{"compound": "orthorhombic Cu₂NiSiSe₄", "space_group": "Fmm2, No. 42", "method": "DFT (r2SCAN)", "electrons per atom (filled shells, Cu 3d)": 9.7, "band centre from the Fermi level (filled shells, Cu 3d) [eV]": -2.23, "electrons per atom (filled shells, Ni 3d)": 8.6, "band centre from the Fermi level (filled shells, Ni 3d) [eV]": -2.75, "electrons per atom (filled shells, Si 3p)": 2.3, "electrons per atom (filled shells, Se 4p)": 4.7}